{"compound": "Ba-Sr-Pt compound BaSr2Pt", "space_group": "No. 9", "method": "r²SCAN", "average volume of barium atoms by Bader partitioning [Å3]": 41.2, "average volume of strontium atoms by Bader partitioning [Å3]": 40.3, "average volume of platinum atoms by Bader partitioning [Å3]": 58.8}
{"compound": "chromium phosphorus tetrasulfide", "space_group": "No. 12", "method": "r²SCAN+rVV10", "average volume of chromium atoms by Bader partitioning [Å3]": 9.1, "average volume of phosphorus atoms by Bader partitioning [Å3]": 9.9, "average volume of sulfur atoms by Bader partitioning [Å3]": 22.6}
{"compound": "Mg3GeTe4", "space_group": "No. 121", "method": "r²SCAN+rVV10", "average volume of magnesium atoms by Bader partitioning [Å3]": 7.7, "average volume of germanium atoms by Bader partitioning [Å3]": 26.0, "average volume of tellurium atoms by Bader partitioning [Å3]": 56.5}
{"compound": "platinum copper silicide Pt5Cu2Si", "space_group": "No. 55", "method": "r²SCAN", "average volume of platinum atoms by Bader partitioning [Å3]": 16.9, "average volume of copper atoms by Bader partitioning [Å3]": 9.8, "average volume of silicon atoms by Bader partitioning [Å3]": 8.0}
{"compound": "sodium lithium palladium fluoride NaLi2PdF8", "space_group": "No. 10", "method": "r²SCAN", "average volume of sodium atoms by Bader partitioning [Å3]": 8.3, "average volume of lithium atoms by Bader partitioning [Å3]": 3.0, "average volume of palladium atoms by Bader partitioning [Å3]": 10.3, "average volume of fluorine atoms by Bader partitioning [Å3]": 14.4}
{"compound": "Ti-Mn-Ru compound Ti4Mn3Ru", "space_group": "No. 47", "method": "r²SCAN", "average volume of titanium atoms by Bader partitioning [Å3]": 10.2, "average volume of manganese atoms by Bader partitioning [Å3]": 16.8, "average volume of ruthenium atoms by Bader partitioning [Å3]": 20.9}
{"compound": "LiBi3O4I2", "space_group": "Amm2", "method": "r²SCAN", "average volume of lithium atoms by Bader partitioning [Å3]": 3.9, "average volume of bismuth atoms by Bader partitioning [Å3]": 20.2, "average volume of oxygen atoms by Bader partitioning [Å3]": 14.8, "average volume of iodine atoms by Bader partitioning [Å3]": 43.2}
{"compound": "Sc4V2O9", "space_group": "P-3c1", "method": "r²SCAN+U", "average volume of scandium atoms by Bader partitioning [Å3]": 8.4, "average volume of vanadium atoms by Bader partitioning [Å3]": 8.2, "average volume of oxygen atoms by Bader partitioning [Å3]": 13.1}
{"compound": "platinum tin boride Pt6Sn2B", "space_group": "No. 12", "method": "r²SCAN", "average volume of platinum atoms by Bader partitioning [Å3]": 18.2, "average volume of tin atoms by Bader partitioning [Å3]": 14.9, "average volume of boron atoms by Bader partitioning [Å3]": 5.8}
{"compound": "InB5O8(OH)2", "space_group": "No. 5", "method": "r²SCAN", "average volume of indium atoms by Bader partitioning [Å3]": 11.2, "average volume of hydrogen atoms by Bader partitioning [Å3]": 1.2, "average volume of boron atoms by Bader partitioning [Å3]": 1.2, "average volume of oxygen atoms by Bader partitioning [Å3]": 12.4}
{"compound": "Pa-Rh-Pt compound PaRh2Pt", "space_group": "No. 123", "method": "r²SCAN", "average volume of protactinium atoms by Bader partitioning [Å3]": 16.9, "average volume of rhodium atoms by Bader partitioning [Å3]": 15.9, "average volume of platinum atoms by Bader partitioning [Å3]": 18.4}
{"compound": "tantalum tungsten telluride TaWTe4", "space_group": "No. 31", "method": "r²SCAN+rVV10", "average volume of tantalum atoms by Bader partitioning [Å3]": 15.0, "average volume of tungsten atoms by Bader partitioning [Å3]": 17.0, "average volume of tellurium atoms by Bader partitioning [Å3]": 31.2}